First-principles data

r²SCAN ΔSCF predicts that a Ga atom (with a share of the trapped electrons; neighbours O at 1.90, 1.96, 2.02 and 2.07 Å; nearest metal In at 2.71 Å; 4.5 Å from the defect) at interstitial H (charge -1; as a hydroxyl; nearest metals Ga at 2.3 Å, Ga at 2.4 Å, In at 2.6 Å, In at 2.8 Å and Ga at 3.0 Å) in amorphous In-Ga oxide (In:Ga = 2:1) (remark: not checked against measurements; a learned potential made the glass; it may ionize in a larger cell; metals trap two of the electrons, and in HSE06 such forms are almost never as stable as charge +1; includes a lasting rearrangement of the glass; without the cell's charged background, about 0.2 eV higher per unit of positive charge) has a ΔBE(Ga 2p) relative to the Ga mean in the defect-free film of -0.40 eV.
LAK ΔSCF on r²SCAN geometries gives a Ga atom (neighbours O at 1.83, 1.86 and 1.96 Å; H at 1.56 Å; nearest metal Ga at 2.90 Å; 1.56 Å from the defect) at an O vacancy holding two H (charge +2; as one H on metal and a hydroxyl; the missing O was bonded to 2 Ga and 2 Zn; nearest metals Zn at 1.5 Å, Ga at 1.9 Å, Zn at 2.2 Å, Ga at 2.3 Å and Ga at 3.3 Å) in amorphous In-Ga-Zn oxide (In:Ga:Zn = 1:3:2) (remark: not checked against measurements; a learned potential made the glass; without the cell's charged background, about 0.2 eV higher per unit of positive charge) a ΔBE(Ga 2p) relative to the Ga mean in the defect-free film of 0.53 eV.
r²SCAN ΔSCF predicts that a Ga atom (with a share of the trapped electrons; neighbours O at 1.87, 1.89 and 1.95 Å; nearest metal Ga at 2.43 Å; 1.6 Å from the defect) at an O vacancy holding one H (charge -1; as H on metal; the missing O was bonded to 3 Ga and 1 Zn; nearest metals Ga at 1.6 Å, Ga at 1.7 Å, Ga at 2.3 Å, Zn at 2.6 Å and Ga at 3.4 Å) in a-GaZnO (Ga:Zn = 5:1) (remark: not checked against measurements; a learned potential made the glass; metals trap two of the electrons; without the cell's charged background, about 0.2 eV higher per unit of positive charge) has a ΔBE(Ga 2p) relative to the Ga mean in the defect-free film of -0.68 eV.
LAK ΔSCF on r²SCAN geometries gives a Ga atom (neighbours O at 1.93, 1.94, 1.99 and 2.11 Å; H at 1.55 Å; nearest metal Ga at 2.83 Å; 1.55 Å from the defect) at interstitial H (charge -1; as H on metal; nearest metals Ga at 1.5 Å, Zn at 2.1 Å, Ga at 2.7 Å, Zn at 2.9 Å and Ga at 3.1 Å) in a-GaZnO (Ga:Zn = 1:1) (remark: not checked against measurements; a learned potential made the glass; usually not the lowest form at this charge; without the cell's charged background, about 0.2 eV higher per unit of positive charge) a ΔBE(Ga 2p) relative to the Ga mean in the defect-free film of -0.44 eV.
r²SCAN ΔSCF gives a Ga atom (neighbours O at 1.82, 1.83, 1.88 and 1.94 Å; nearest metal In at 3.03 Å) in a-InGaO (In:Ga = 3:1) (defect-free, quenched sample 8) (remark: not checked against measurements; a learned potential made the glass) a ΔBE(Ga 2p) relative to the Ga mean in the defect-free film of 0.20 eV.
HSE06 ΔSCF predicts that a Ga atom (bonded to 4 O at 1.80 to 1.88 Å; bonded to the added O; 2.9 Å into the amorphous InGaZnO4 from the interface) at interstitial O (charge 0; 1.7 Å into the amorphous InGaZnO4 from the interface) in a stack of bilayer of a-SiO2 on top of a-InGaZnO4 (remark: atoms' shifts narrowly missed their lab check; one small model of the interface) has a Ga 2p binding energy shift relative to the average inside the defect-free amorphous InGaZnO4 of -0.07 eV.
HSE06 ΔSCF predicts that a Ga atom (bonded to 3 N at 1.86 to 1.91 Å; 1.3 Å from the defect's centre; 1.0 Å into the GaN from the interface at the Ga face (0001) of GaN) at a Ga dangling bond (backed by three N) with added Cl (charge +2; 0.1 Å into the amorphous SiO2 from the interface at the Ga face (0001) of GaN) in a stack of SiO2/GaN (polar faces) (remark: atoms' shifts narrowly missed their lab check; one small model of the interface; the passivant doesn't stay bonded at the defect; the defect has rebonded away from its first site) has a Ga 2p core-level shift (CLS) from the mean binding energy inside the GaN in the absence of the defect of 1.81 eV.
HSE06 ΔSCF on r²SCAN geometries predicts that a Ga atom (neighbours O at 1.84, 1.84 and 1.93 Å; H at 1.55 Å; nearest metal Ga at 2.70 Å; 1.55 Å from the defect) at an O vacancy with one H 3.4 Å away (charge +1; as H on metal; the missing O was bonded to 2 Ga and 1 Zn; the metals nearest to the vacant site are Ga at 1.7 Å, Ga at 2.0 Å, Zn at 2.1 Å, Ga at 3.3 Å and Zn at 3.4 Å) in a-GaZnO (Ga:Zn = 2:1) (remark: not checked against measurements; a learned potential made the glass; without the cell's charged background, about 0.2 eV higher per unit of positive charge) has a ΔBE(Ga 2p) relative to the Ga mean in the defect-free film of -0.40 eV.
r²SCAN ΔSCF on HSE06 geometries gives a Ga atom (bonded to 4 O at 1.82 to 1.90 Å; 3.4 Å from the defect's centre; 1.2 Å into the amorphous InGaZnO4 from the interface) at an O vacancy with added H (charge +3; 0.4 Å into the amorphous InGaZnO4 from the interface) in a stack of amorphous Al2O3 on amorphous InGaZnO4 (remark: atoms' shifts narrowly missed their lab check; one small model of the interface; includes a wider rearrangement of the stack; an unsure alignment; atoms move off their sites; the passivant doesn't stay bonded at the defect) a defect-induced shift in the Ga 2p binding energy of the same atom of 0.73 eV.
r²SCAN ΔSCF predicts that a Ga atom (with a share of the trapped electrons; neighbours O at 1.89, 1.90 and 2.03 Å; nearest metal In at 2.62 Å; 2.48 Å from the defect) at interstitial H (charge -1; as a hydroxyl; nearest metals Ga at 2.5 Å, Ga at 2.5 Å, Ga at 2.6 Å, Ga at 2.6 Å and Ga at 3.0 Å) in amorphous In-Ga oxide (In:Ga = 1:5) (remark: not checked against measurements; a learned potential made the glass; metals trap two of the electrons, and in HSE06 such forms are almost never as stable as charge +1; without the cell's charged background, about 0.2 eV higher per unit of positive charge) has a ΔBE(Ga 2p) relative to the Ga mean in the defect-free film of -0.57 eV.
PBEsol ΔSCF on r²SCAN geometries predicts that Bi on Ge's site next to Ga on Ge's site in diamond-cubic Ge [Fd-3m] (at the measured lattice, charge 0, atom: Ga with 3 Ge at 2.40 Å and 1 Bi at 2.68 Å, part of the defect) (remark: such values missed their lab check, which had only other elements; one k-point can split like atoms by about 0.3 eV) has a Ga 2p BE shift referenced to the gallium-on-germanium defect with charge -1 of 0.41 eV.
r²SCAN ΔSCF gives a Ga atom (with a share of the trapped electrons; neighbours O at 1.89, 1.89 and 1.93 Å; nearest metal Ga at 2.45 Å; 4.5 Å from the defect) at interstitial H (charge -1; as a hydroxyl; nearest metals Zn at 2.5 Å, In at 2.6 Å, In at 2.6 Å, Ga at 2.6 Å and In at 2.9 Å) in amorphous InGaZnO_x (In/Ga/Zn molar ratio 3/1/1) (remark: not checked against measurements; a learned potential made the glass; metals trap two of the electrons, and in HSE06 such forms are almost never as stable as charge +1; includes a lasting rearrangement of the glass; without the cell's charged background, about 0.2 eV higher per unit of positive charge) a ΔBE(Ga 2p) relative to the Ga mean in the defect-free film of -0.44 eV.
r²SCAN ΔSCF gives the In–Ga complex (In(Ga)–Ga(i)) in beta-Ga2O3 [C2/m] (charge +3, on the Ga site with 4 O at 1.84 to 1.87 Å and the Ga site with 6 O at 1.94 to 2.07 Å, atom: Ga with 4 O at 1.75 to 1.90 Å, part of the defect) (remark: such values missed their lab check, which had only other elements) a Ga 2p core-level shift with respect to the site-averaged pristine bulk value of 1.77 eV, an initial-state contribution to the Ga 2p core-level shift relative to the average over Ga sites in the perfect crystal of 1.93 eV and a final-state contribution to the Ga 2p core-level shift relative to the average over Ga sites in the perfect crystal of -0.16 eV.
HSE06 ΔSCF on r²SCAN geometries gives a Ga atom (neighbours O at 1.79, 1.89 and 1.90 Å; H at 1.53 Å; nearest metal Ga at 3.06 Å; 1.53 Å from the defect) at interstitial H (charge -1; as H on metal; nearest metals Ga at 1.5 Å, Ga at 1.9 Å, Ga at 2.8 Å, In at 3.0 Å and Ga at 3.1 Å) in a-InGaO (In:Ga = 1:2) (remark: not checked against measurements; a learned potential made the glass; usually not the lowest form at this charge; without the cell's charged background, about 0.2 eV higher per unit of positive charge) a ΔBE(Ga 2p) relative to the Ga mean in the defect-free film of 0.04 eV.
LAK ΔSCF on r²SCAN geometries gives a Ga atom (neighbours O at 1.87, 1.93, 2.00, 2.00 and 2.02 Å; nearest metal Ga at 2.77 Å; 2.17 Å from the defect) at an O vacancy (charge +2; the missing O was bonded to 1 In and 2 Ga; nearest metals In at 1.8 Å, Ga at 2.2 Å, Ga at 2.5 Å, In at 3.2 Å and Ga at 3.5 Å) in amorphous InGaZnO_x (In/Ga/Zn molar ratio 1/4/1) (remark: not checked against measurements; a learned potential made the glass; includes a lasting rearrangement of the glass; without the cell's charged background, about 0.2 eV higher per unit of positive charge) a ΔBE(Ga 2p) relative to the Ga mean in the defect-free film of 0.34 eV.
LAK ΔSCF on r²SCAN geometries gives the nearest metal to an H on metal at an O vacancy holding one H (charge -1; with two electrons trapped on metals) in amorphous In-Ga-Zn oxide (In:Ga:Zn = 1:3:6) (remark: not checked against measurements; a learned potential made the glass; without the cell's charged background, about 0.2 eV higher per unit of positive charge; most sites may ionize in a larger cell; most sites are probably less stable than at charge +1) a Ga 2p binding energy minus its mean value in the defect-free film (averaged over 11 Ga sites) of 0.06 eV, a lowest shift in Ga 2p core-electron binding energy (ΔCEBE) among 11 gallium sites, measured from the gallium mean in the defect-free film of -0.31 eV and a Ga 2p BE shift vs. the defect-free film's Ga mean (highest of 11 sites occupied by Ga) of 0.50 eV.